Simulation summary

compound; case; functional; remark; minimum removal energy over the sites sampled, any ligands coming from the surface [eV]
Ge(110), each top Ge atom capped by one H, after adsorption of 2.2 HCl nm⁻²; removal of one surface atom as GeH3(g), 1.36 nm^2 surface supercell; HSE06//r2SCAN+rVV10; "not checked against measurements; a rebuilt layer, which a real surface needn't reach; an upper bound"; 2.84